crystal & functional & result \\
\hline
Al for Si in plane 2 (site 2, with 2 Ge and 2 Si as neighbours) at a contact of amorphous Ti0.50(Si,Ge)0.50 on Si0.5Ge0.5, sample 5 & r2SCAN & volume added by the dopant 2.13 Å³; energy left once the dopant is taken out 0.00020 eV; volume change left once the dopant is taken out, in size 0.10 Å³ \\
Cu Σ9(114) grain boundary (structure 2) & r²SCAN (our DFT code, relaxing) & excess volume 0.262 Å; specific resistance 0.1028 fΩ m² \\
Se for Ge in the film (site 5, with 5 Ti and 1 Si as neighbours) at a contact of amorphous Ti0.50(Si,Ge)0.50 on Si0.5Ge0.5, wide sample 2 & PET-MAD (a learned potential, unrelaxed) & segregation energy from the bulk -2.55 eV \\
+2%-strained Ti(1 ML)/Re(0001) surface with adsorbed oxygen & the mean of r²SCAN and BEEF-vdW & O adsorption energy at 1/4 ML -6.42 eV; energy of swapping the top two layers under oxygen 1.0 eV/atom \\
O* on Pt_ML/Ir(111) after O2 exposure (100 L, T = 300 K) & BEEF-vdW (VASP) & adsorption energy of the last O atoms -0.546 eV; mean O adsorption energy -0.474 eV \\
O/Be(1 ML)/Ru(0001) & PET-MAD (a learned potential) & O adsorption energy at 1/4 ML -6.20 eV; O adsorption energy from 1/4 to 1/2 ML -6.53 eV; O adsorption energy from 1/2 to 1 ML -6.89 eV; upright O vibration at 1/4 ML 371 cm⁻¹ \\
S_Si at the a-Ti0.50Si0.50/Si contact (plane 4, site 8, 4 Si neighbours, wide sample 9) & HSE06 + SOC & segregation energy from the bulk -0.78 eV; shift of the electron barrier -0.606 eV \\
Σ3(112) grain boundary in W with C in hole 1 and C in hole 3 and S for its roomy atom, in a 2-fold cell & PET-MAD (a learned potential) & segregation energy per defect -1.55 eV; excess volume 1.17 Å \\
Cu Σ17(410) GB with C substituting for Cu at the small-volume site & PET-MAD (a learned potential) & segregation energy per defect -0.24 eV; boundary energy 0.811 J/m²; excess volume 0.413 Å \\
atomic oxygen on the Re(0001) surface & r²SCAN (our DFT code, four layers) & O adsorption energy at 1/4 ML -3.84 eV; O adsorption energy from 1/4 to 1/2 ML -3.72 eV; O adsorption energy from 1/2 to 1 ML -3.30 eV; change in work function at 1/4 ML 0.10 eV \\
In for Si in plane 5 (site 1, with 4 Si as neighbours) at a contact of amorphous Ti0.50Si0.50 on Si, sample 10 & a tunnelling model on r²SCAN (VASP, relaxed) & log10 of the contact resistivity in Ω cm² -9.35 \\
Σ19(331) grain boundary in Cu (structure 2) with O at interstitial site 1 & r²SCAN (CP2K, on a learned potential's structure) & specific resistance 0.56 fΩ m² \\
interfacial Si diffusion step in Ge-substituted Si(001)/SiO2 model A (route Si³⁺–Ge–Si⁴⁺, Ge at the O position, across #1, θ(Si–O–Si) = 118°) & r²SCAN (VASP, on a learned potential's structure) & energy change in the hop -0.589 eV; migration barrier 0.247 eV \\
Al(CH3) insertion into H3Ge-OH & MP2 (Psi4) & binding energy of the complex 42.55 kJ/mol; insertion barrier -22.47 kJ/mol; reaction energy -266.55 kJ/mol \\
O hopping along CH2(for O)-Si⁴⁺-CH2(for O) at a Si(001)/SiO2 interface, model A (around 5: Si-O-Si 131° and 146°) & PET-MAD (a learned potential) & energy change in the hop 0.720 eV; migration barrier 1.77 eV \\
a-Ti0.50Si0.50/Si (contact sample 17, dopant: Ga_Si, plane 3, site 1, NN: 4 Si) & r²SCAN (VASP, relaxed) & segregation energy from the bulk -0.429 eV; shift of the electron barrier 0.415 eV; volume added by the dopant -0.212 Å³ \\